Calculations on a substitutional germanium impurity at the indium site (Ge(In)) in TaRu₂In (P4/mmm) (1 in 8) with HSE06 hybrid DFT (remark: doubtful: the moment doesn't fit the electron count, so bands are partly filled on this k-mesh) yield a theoretical energy separation between the highest filled and lowest empty states of 0.000 eV, a net magnetic moment of the simulation cell (spin only) of 1.5 μB and a maximum site-projected spin moment of 0.142 μB. With DD-r²SCANH, we obtain for a substitutional tellurium impurity at the arsenic site (Te(As)) (site 4 of 4) in BiAs₂S₄ (P1) (1 in 8) a theoretical energy separation between the highest filled and lowest empty states of 0.957 eV, a net magnetic moment of the simulation cell (spin only) of 1 μB and a maximum site-projected spin moment of 0.418 μB. Calculations on a substitutional cobalt impurity at the boron site (Co(B)) in zinc blende BN (3.7% Co) with DD-RSH-CAM yield a theoretical energy separation between the highest filled and lowest empty states of 0.000 eV, a net magnetic moment of the simulation cell (spin only) of 2 μB and a maximum site-projected spin moment of 2.297 μB. With SCAN, we obtain for a substitutional cadmium impurity at the mercury site (Cd(Hg)) (site 1 of 2) in Hg₃ZnTe₄ (I4̄2m) (1 in 12) a theoretical energy separation between the highest filled and lowest empty states of 0.000 eV.